Computed values

SrCaBr3Cl (R3m) by rev-vdW-DF2 => average electron effective mass 0.31 m₀
Mg2SnSiN4 (I-4, No. 82) by DFT-PBEsol => average electron effective mass 0.26 m₀
Cu3VSe3S (R3m) by DFT-PBEsol => average electron effective mass 1.51 m₀
Ba2PbAs2 (Cmc21) by DFT-PBEsol (remark: doubtful: the gap is so narrow that the bands may be inverted) => average electron effective mass 0.38 m₀
Al3GaSb2As2 (Fmm2) by DFT-PBE (remark: doubtful) => average electron effective mass 0.07 m₀
InGaAl2S6 (R3, No. 146) by r2SCAN+D4 (remark: doubtful) => average electron effective mass 0.53 m₀
LuNbO4 (P21, No. 4) by DFT-PBE => average electron effective mass 2.21 m₀
ZrTiN2O (Cc, No. 9) by r2SCAN+rVV10 => average electron effective mass 1.34 m₀
SnBiSbTe4 (R3m, No. 160), 2D sheet, layer number N = 1 by rVV10 => average electron effective mass 0.10 m₀
Hg3BiSbS2Cl8 (Cm, No. 8) by rVV10 => average electron effective mass 1.53 m₀
TiSn2S6 (C2/m), sheet, 1 layer by GLLB-SC => average electron effective mass 0.82 m₀
Zn2SnGeN4 (Pc, No. 7) by DFT-PBE => average electron effective mass 0.11 m₀